First-principles data

Compound, System, Method, Remark, Quadrupole coupling C_Q of ⁷¹Ga [MHz]
low-density a-InGaZnO4 (ρ = 5.53 g/cm³), "Ga atom (bonded to 4 O; 3.02 Å from the defect) at an O vacancy (charge +2; the missing O was bonded to 2 In and 2 Ga; nearest metals In at 2.3 Å, Ga at 2.5 Å, In at 2.6 Å, Ga at 3.0 Å and Ga at 3.3 Å)", LAK on r2SCAN geometries, such values missed their lab check; a learned potential made the glass, 21.8